We ran LDA on TiNiSi₄ in R-3m (uniaxial strain ∥ [11-20]: -1.5%) and found that its volume per atom is 14.0 Å3/atom.
When Ni₃Co₄Ge₂ in P-3m1 is calculated with r2SCAN (remark: doubtful), the Hill-averaged shear modulus G_H is 60.97 GPa, the isotropic Young's modulus in the Voigt–Reuss–Hill (VRH) scheme is 164.9 GPa, the elastic modulus C11 is 329.7 GPa, the elastic modulus C12 is 141.7 GPa, the elastic modulus C13 is 93.66 GPa and the elastic modulus C33 is 354.5 GPa.
When ordered InP₀.₈As₀.₂ in Imm2 is calculated with GFN1-xTB (tight binding), the B_0 is 65 GPa.
We ran r2SCAN on ordered MgAu₂Se₂.₅S₁.₅ in P1 and found that its formation energy from the elements is -0.47 eV atom⁻¹.